With r2SCAN, we obtain for Ce-doped m-Hf₀.₅Zr₀.₅O₂ (P21/c), 6.25 cat% Ce (clamped to the polar phase's (001) plane at -1% biaxial strain, in its own lowest orientation, one quasi-random Hf15Zr15Ce2O64 cell) (remark: not checked against measurements) a mean static permittivity (at fixed strain) of 19.3, a static permittivity normal to the film (at fixed strain, with its long axis along the film's normal and its twofold axis in the film's plane) of 16.5, a mean optical permittivity of 4.85, a lowest principal static permittivity (at fixed strain) of 16.2, a middle principal static permittivity (at fixed strain) of 20.4 and a highest principal static permittivity (at fixed strain) of 21.2.

With DD-RSH-CAM, we obtain for interstitial Mo in zinc-blende AlAs in F-43m a distance from the Mo atom to its nearest neighbour, Al (charge +3) of 2.69 Å, a distance from the Mo atom to its nearest neighbour, Al (charge +2) of 2.56 Å, a distance from the Mo atom to its nearest neighbour, Al (charge +1) of 2.54 Å and a distance from the Mo atom to its nearest neighbour, Al (charge 0) of 2.52 Å.

Calculations on the copper–tin neutral-atom pair in isolation (lowest electronic state found, positive if the Sn end is positive) with scalar-relativistic r2SCAN yield a dipole moment (0.3 Å apart) of -1.35 D, a dipole moment (0.35 Å apart) of 0.85 D, a dipole moment (0.4 Å apart) of -0.06 D, a dipole moment (0.45 Å apart) of -0.14 D, a dipole moment (0.5 Å apart) of -1.07 D and a dipole moment (0.6 Å apart) of -1.64 D.

With r2SCAN+rVV10//rev-vdW-DF2, we obtain for SiH adlayer on Si-terminated C54-TiSi₂(111) (1.36 nm² cell) (remark: not checked against measurements) a mean formation energy per adsorbate (0.7 per nm², against SiH4(g) and H2(g)) of -0.06 eV.

With ωB97X-D3(BJ), we obtain for gaseous IrMe(CO)3 (name: tricarbonyl(methyl)iridium) a Hirshfeld charge on the Ir atom of 0.01 e, a Hirshfeld charge on the methyl ligand of -0.16 e, a least positive Hirshfeld charge on one carbonyl ligand of -0.02 e and a most positive Hirshfeld charge on one carbonyl ligand of 0.08 e.

With r2SCAN ΔSCF on r2SCAN+rVV10 geometries, we obtain for a Cl atom (in AlCl; bonded to Al) of reacted AlCl3 (split into AlCl (on Mo) and 2 × Cl (on Mo)) on clean Mo(110) (coverage 0.89 per nm²) (remark: not checked against measurements; other products may be lower; a charge-transfer final state, so the main line may lie higher) a core-level Cl 2p3/2 binding-energy shift (relative to Cl bonded to Al in gaseous AlCl3, after adding the adsorbate-free surface's work function) of -3.09 eV and a final-state (screening) part of the Cl 2p3/2 shift (relative to Cl bonded to Al in gaseous AlCl3, after adding the adsorbate-free surface's work function) of -2.27 eV.

With r2SCAN, we obtain for the fcc Rh bicrystal boundary of Σ3 asymmetric tilt type, (552)∥(112), tilt axis [1-10] a shortest Rh-Rh distance of 2.57 Å.

With r2SCAN, we obtain for an O atom (bonded to 2 In and 2 Zn; 2.80 Å from the defect) at an O vacancy (charge +2; the missing O was bonded to 2 In and 1 Ga; nearest metals In at 2.2 Å, Ga at 2.7 Å, Zn at 2.7 Å, In at 2.7 Å and Zn at 3.0 Å) in amorphous In-Ga-Zn oxide (In:Ga:Zn = 2:1:1) (remark: not checked against measurements; a learned potential made the glass; without the cell's charged background, about 0.2 eV higher per unit of positive charge; with the core hole its sign may differ) an initial-state O 1s binding-energy shift (relative to its element's mean in the defect-free film) of 0.87 eV and an initial-state O 1s binding-energy shift (relative to the same atom without the defect) of 0.65 eV.

With scalar-relativistic r2SCAN, we obtain for the helium–arsenic neutral-atom pair in isolation (lowest electronic state found, spin-unrestricted) an expectation value of S² (0.07 Å apart) of 0.76, an expectation value of S² (0.1 Å apart) of 0.76, an expectation value of S² (0.125 Å apart) of 0.76, an expectation value of S² (0.15 Å apart) of 0.76, an expectation value of S² (0.2 Å apart) of 0.76 and an expectation value of S² (0.25 Å apart) of 0.76.

With LAK on r2SCAN geometries, we obtain for an O atom (bonded to 1 In and 4 Zn; 3.57 Å from the defect) at an O vacancy (charge 0; the missing O was bonded to 2 In and 2 Zn; nearest metals Zn at 1.6 Å, Zn at 1.8 Å, In at 1.9 Å, In at 2.8 Å and Zn at 2.9 Å) in amorphous In-Zn oxide (In:Zn = 1:3) (remark: such values missed their lab check; a learned potential made the glass) a quadrupole coupling C_Q of ¹⁷O of -1.23 MHz.

Calculations on the gas-phase reaction MoOBr2 → MoOBr + Br with a collision-limit estimate on PBE0-D3(BJ) with Lindemann falloff (remark: not checked against measurements) yield a log10 of an upper bound on the rate constant in s⁻¹ (300 °C, in 100 Pa of N2) of -20.1.

With HISS, we obtain for a substitutional osmium impurity at the aluminum site (Os(Al)) in α-aluminium oxide (net spin 3 μB at charge +2 and 2 μB at charge +1) (remark: this method missed its lab check) a transition level above valence band (+2/+1) of 2.68 eV and a transition level below conduction band (+2/+1) of 6.76 eV.

With r2SCAN, we obtain for the (31-41) twin boundary in WC-type TaN (remark: not checked against measurements) a work of separation of 3.37 J/m².

With transition-state theory on rev-vdW-DF2//r2SCAN+rVV10, we obtain for the reaction Ru(EtCp)(NC4H4) → Ru(EtCp)* + NC4H4* (Ru(EtCp)(NC4H4) = (ethylcyclopentadienyl)(pyrrolyl)ruthenium) on clean W(110) (1.13 nm² cell, gas at 10 Pa) (remark: this method missed its lab check on sticking probabilities; a higher saddle may lie on the way; crowded by its periodic images; the adsorbed molecule has a nearly broken bond) a log10 of the rate constant of the reaction from the adsorbed state in s⁻¹ (250 °C) of 1.3.

With PBEsol ΔSCF on r2SCAN+rVV10 geometries, we obtain for a Cl atom (bonded to Zr, and to Zn of the surface) of intact adsorbed ZrCl4 on bare a-InGaZnO₄ surface (coverage 0.86 per nm²) (remark: its lab check passed, but had no case like this; one small patch, and a learned potential made the glass) a core-level Cl 2p3/2 binding energy (from the vacuum level of the adsorbate-free surface, calibrated to one measured line) of 204.90 eV.

Calculations on N-substituted t-phase HfO₂ (space group P42/nmc), 6.25% of anion sites N, 3.12% of O sites vacant for charge compensation (stress-free, Hf32O58N4 cell) with HSE06 (remark: the same calculation in r2SCAN+rVV10 missed its lab check; the tetragonal cell is distorted, and is tetragonal only on average) yield a mean static permittivity (at fixed strain) of 29.2, a lowest principal static permittivity (at fixed strain) of 20.3, a middle principal static permittivity (at fixed strain) of 33.0 and a highest principal static permittivity (at fixed strain) of 34.4.